DFT results

Cs2PaW3O12 [R-3m] | r²SCAN | plasma frequency ωp: 1.81 eV | Fermi velocity vF (rms): 2.44 ×10⁵ m/s | bulk resistivity × electron mean free path: 38.7 ×10⁻¹⁶ Ω m² | ħω_p,min: 1.69 eV | maximum Drude plasma frequency: 2.02 eV | resistivity × MFP along the best axis: 31.0 ×10⁻¹⁶ Ω m²
AgMoZr6 [I4/mmm] | r²SCAN | plasma frequency ωp: 3.63 eV | Fermi velocity vF (rms): 3.28 ×10⁵ m/s | bulk resistivity × electron mean free path: 13.1 ×10⁻¹⁶ Ω m² | ħω_p,min: 3.21 eV | maximum Drude plasma frequency: 3.83 eV | resistivity × MFP along the best axis: 12.0 ×10⁻¹⁶ Ω m²
BGeLa2Rh6 [Pmmn] | r²SCAN | plasma frequency ωp: 2.34 eV | Fermi velocity vF (rms): 2.51 ×10⁵ m/s | bulk resistivity × electron mean free path: 26.2 ×10⁻¹⁶ Ω m² | ħω_p,min: 2.25 eV | maximum Drude plasma frequency: 2.41 eV | resistivity × MFP along the best axis: 23.0 ×10⁻¹⁶ Ω m²
MgNi4P2 [P42/mnm] | r²SCAN | plasma frequency ωp: 3.71 eV | Fermi velocity vF (rms): 3.80 ×10⁵ m/s | bulk resistivity × electron mean free path: 15.2 ×10⁻¹⁶ Ω m² | ħω_p,min: 3.35 eV | maximum Drude plasma frequency: 4.35 eV | resistivity × MFP along the best axis: 12.2 ×10⁻¹⁶ Ω m²
PdAu7In4 [P-1] | r²SCAN | plasma frequency ωp: 5.46 eV | Fermi velocity vF (rms): 8.37 ×10⁵ m/s | bulk resistivity × electron mean free path: 14.6 ×10⁻¹⁶ Ω m² | ħω_p,min: 5.04 eV | maximum Drude plasma frequency: 5.92 eV | resistivity × MFP along the best axis: 13.0 ×10⁻¹⁶ Ω m²
Cr2CsO8Ti [C2/m] | r2SCAN+U | plasma frequency ωp: 1.20 eV | Fermi velocity vF (rms): 2.52 ×10⁵ m/s | bulk resistivity × electron mean free path: 89.0 ×10⁻¹⁶ Ω m² | ħω_p,min: 0.13 eV | maximum Drude plasma frequency: 1.59 eV | resistivity × MFP along the best axis: 49.0 ×10⁻¹⁶ Ω m²
Ca3Mg [P4/mmm] | r²SCAN | plasma frequency ωp: 4.57 eV | Fermi velocity vF (rms): 5.53 ×10⁵ m/s | bulk resistivity × electron mean free path: 14.4 ×10⁻¹⁶ Ω m² | ħω_p,min: 4.44 eV | maximum Drude plasma frequency: 4.81 eV | resistivity × MFP along the best axis: 12.9 ×10⁻¹⁶ Ω m²
Mg5Sc4 [I4/mmm] | r²SCAN | plasma frequency ωp: 2.11 eV | Fermi velocity vF (rms): 2.55 ×10⁵ m/s | bulk resistivity × electron mean free path: 31.9 ×10⁻¹⁶ Ω m² | ħω_p,min: 1.87 eV | maximum Drude plasma frequency: 2.53 eV | resistivity × MFP along the best axis: 23.8 ×10⁻¹⁶ Ω m²
hcp Tm [P63/mmc] | r²SCAN | plasma frequency ωp: 3.46 eV | Fermi velocity vF (rms): 4.08 ×10⁵ m/s | bulk resistivity × electron mean free path: 17.2 ×10⁻¹⁶ Ω m² | ħω_p,min: 3.16 eV | maximum Drude plasma frequency: 3.99 eV | resistivity × MFP along the best axis: 14.0 ×10⁻¹⁶ Ω m²
AuTe6V2 [C2/m] | r2SCAN+rVV10 | plasma frequency ωp: 1.70 eV | Fermi velocity vF (rms): 2.75 ×10⁵ m/s | bulk resistivity × electron mean free path: 50.9 ×10⁻¹⁶ Ω m² | ħω_p,min: 0.94 eV | maximum Drude plasma frequency: 2.35 eV | resistivity × MFP along the best axis: 27.1 ×10⁻¹⁶ Ω m²
Cu2P2Y [P-3m1] | r²SCAN | plasma frequency ωp: 4.77 eV | Fermi velocity vF (rms): 5.68 ×10⁵ m/s | bulk resistivity × electron mean free path: 12.8 ×10⁻¹⁶ Ω m² | ħω_p,min: 4.61 eV | maximum Drude plasma frequency: 4.85 eV | resistivity × MFP along the best axis: 12.6 ×10⁻¹⁶ Ω m²
PdPtB [P2/m] | r²SCAN | plasma frequency ωp: 5.51 eV | Fermi velocity vF (rms): 8.00 ×10⁵ m/s | bulk resistivity × electron mean free path: 13.5 ×10⁻¹⁶ Ω m² | ħω_p,min: 4.34 eV | maximum Drude plasma frequency: 6.34 eV | resistivity × MFP along the best axis: 9.81 ×10⁻¹⁶ Ω m²